Q: What does scalar-relativistic CCSD(T) give for an isolated pair of neutral Sc and Fe atoms (lowest electronic state found, classical scattering by the repulsive part of the potential, by centre-of-mass energy) (remark: not checked against measurements; a point of its curve is missing; less sure, as one determinant describes the pair poorly)?
A: The momentum-transfer cross section at 100 eV is 2.84 Å², the momentum-transfer cross section at 300 eV is 1.78 Å², the momentum-transfer cross section at 1000 eV is 0.986 Å² and the momentum-transfer cross section at 3000 eV is 0.486 Å².

Q: What does transition-state theory on optB88-vdW//r2SCAN+rVV10 give for the reaction AcOH → C2H3O2* + H* (by C-H scission; AcOH = acetic acid) on clean molybdenum (110) surface (1.12 nm² slab cell, gas phase at 10 Pa) (remark: r2SCAN+rVV10 missed its lab check on sticking probabilities; assumes that the H is carried off; the adsorbed molecule has a nearly broken bond; with estimated vibrations)?
A: The base-10 logarithm of the per-site net rate in s⁻¹ at 150 °C, assuming no competing reactions is 4.4, the base-10 logarithm of the per-site net rate in s⁻¹ at 250 °C, assuming no competing reactions is 4.5, the base-10 logarithm of the per-site net rate in s⁻¹ at 350 °C, assuming no competing reactions is 4.4 and the base-10 logarithm of the per-site net rate in s⁻¹ at 450 °C, assuming no competing reactions is 4.4.